H₃O⁺-assisted Si–N scission of Si(OSiH₃)(NH₂)₂-NHSiH₃ (SiON cluster model) by H₃PO₄ in water, 3 further explicit waters, etchant at 1 mol/L, its parts already together, associative path; ωB97M-V/SMD//B3LYP-D4 (remark: this method missed its lab check); electronic energy of the third intermediate relative to the separated reactants (adduct) -158.9 kJ/mol; electronic energy of the fourth transition state relative to the separated reactants (Si-O breaks) -136.3 kJ/mol; electronic energy of the fourth intermediate relative to the separated reactants (adduct) -159.3 kJ/mol; electronic energy of the fifth transition state relative to the separated reactants (H transfer) -150.3 kJ/mol; electronic energy of the fifth intermediate relative to the separated reactants (adduct) -165.7 kJ/mol; electronic energy of the sixth transition state relative to the separated reactants (Si-O forms) -140.1 kJ/mol
aqueous cleavage of the Si-O bond of Si(OH)3-OB(OH)3⁻ (a cluster model of borosilicate glass) by HF with HCl, 3 further explicit waters, etchant at 1 mol/L, its parts already together, associative path; ωB97M-V/SMD//B3LYP-D4 (remark: this method missed its lab check); electronic energy of the third intermediate relative to the separated reactants (adduct) -88.7 kJ/mol; electronic energy of the fourth transition state relative to the separated reactants (H transfer) -88.3 kJ/mol; electronic energy of the fourth intermediate relative to the separated reactants (adduct) -113.8 kJ/mol; electronic energy of the fifth transition state relative to the separated reactants (Si-O breaks) -98.7 kJ/mol; electronic energy of the product complex relative to the separated reactants -129.8 kJ/mol
aqueous-phase Si–N bond cleavage of Si(OSiH₃)₂(NH₂)–NHSiH₃ (silicon oxynitride cluster) by HF alongside HCl, 3 further explicit waters, etchant at 1 mol/L, its parts already together, associative path; ωB97M-V/SMD//B3LYP-D4 (remark: this method missed its lab check); electronic energy of the third intermediate relative to the separated reactants (adduct) -179.8 kJ/mol; electronic energy of the fourth transition state relative to the separated reactants (Si-N breaks) -129.3 kJ/mol; electronic energy of the product complex relative to the separated reactants -193.5 kJ/mol
wet-etch step in which aqueous HF₂⁻ breaks the Si-O bond of the SiO₂ cluster model Si(OSiH₃)F₂-OSiH₃, 4 further explicit waters, etchant at 1 mol/L, associative path; ωB97M-V/SMD//B3LYP-D4 (remark: this method missed its lab check); electronic energy of the third intermediate relative to the separated reactants (adduct) -90.5 kJ/mol; electronic energy of the fourth transition state relative to the separated reactants (Si-O breaks) -71.0 kJ/mol; electronic energy of the product complex relative to the separated reactants -83.5 kJ/mol
Si-O bond-breaking step in wet etching of SiO₂ (modeled by the Si(OH)₂F-OSiH₃ cluster) by liquid water, 6 further explicit waters, in pure water, associative path; ωB97M-V/SMD//B3LYP-D4 (remark: this method missed its lab check); electronic energy of the third intermediate relative to the separated reactants (adduct) -20.9 kJ/mol; electronic energy of the fourth transition state relative to the separated reactants (Si-O breaks) -19.7 kJ/mol; electronic energy of the product complex relative to the separated reactants -42.2 kJ/mol
aqueous Si-N bond cleavage of Si(NH₂)₂-NH in the Si(NH₂)₂NH(SiH₂NH)₃ ring (silicon nitride cluster model) by water, 3 further explicit waters, in pure water, associative path; ωB97M-V/SMD//B3LYP-D4 (remark: this method missed its lab check); electronic energy of the third intermediate relative to the separated reactants (adduct) -38.1 kJ/mol; electronic energy of the fourth transition state relative to the separated reactants (Si-N breaks) -31.9 kJ/mol; electronic energy of the product complex relative to the separated reactants -92.0 kJ/mol
wet-etch step in which aqueous HF₂⁻ breaks the Si-O bond of the SiO₂ cluster model SiF₃-OSi(OH)₃, 4 further explicit waters, etchant at 1 mol/L, associative path; ωB97M-V/SMD//B3LYP-D4 (remark: this method missed its lab check); electronic energy of the third intermediate relative to the separated reactants (adduct) -133.6 kJ/mol; electronic energy of the fourth transition state relative to the separated reactants (Si-O breaks) -114.7 kJ/mol; electronic energy of the product complex relative to the separated reactants -138.9 kJ/mol
the aqueous cleavage of the Si-O bond of SiF3-OTi(OH)3 (a cluster model of a silicate of Ti) by HF2⁻, 3 further explicit waters, etchant at 1 mol/L, associative path; ωB97M-V/SMD//B3LYP-D4 (remark: this method missed its lab check; includes the metal's uptake of water; the metal may hold too few waters; forms with a further bridge, which can be much lower, were left out); electronic energy of the third intermediate relative to the separated reactants (adduct) -160.0 kJ/mol; electronic energy of the fourth transition state relative to the separated reactants (Si-O breaks) -91.8 kJ/mol; electronic energy of the product complex relative to the separated reactants -137.6 kJ/mol